DFT results

trigonal CN₃Zr₄ (No. 164), (112̄0) surface plane, film 8.0 angstroms in thickness; DFT (PBEsol); calculated energy band gap: 0.0 eV
rhombohedral C₄Hf₂TaV (No. 166), (112̄0) surface plane, film 4.7 angstroms in thickness; HLE17; calculated energy band gap: 0.0 eV
rhombohedral Co₄Cu₂Ni (No. 160), (112̄0) surface plane, film 3.7 angstroms in thickness; r²SCAN+rVV10; calculated energy band gap: 0.0 eV
LaRhGa4Ge2 (P4/mmm); rev-vdW-DF2; calculated energy band gap: 0.0 eV
cubic AlY₃ (No. 221); HSE06 hybrid DFT; calculated energy band gap: 0.0 eV
Y4Sc2O9 (P21/c); DD-PBE0; calculated energy band gap: 5.8 eV
SrPbSn2O6 (I-42m); HSE06 hybrid DFT; calculated energy band gap: 2.9 eV
cubic NiSi₂ (nickel disilicide) (No. 225), (311) surface plane, film 4.9 angstroms in thickness; r2SCAN meta-GGA; calculated energy band gap: 0.0 eV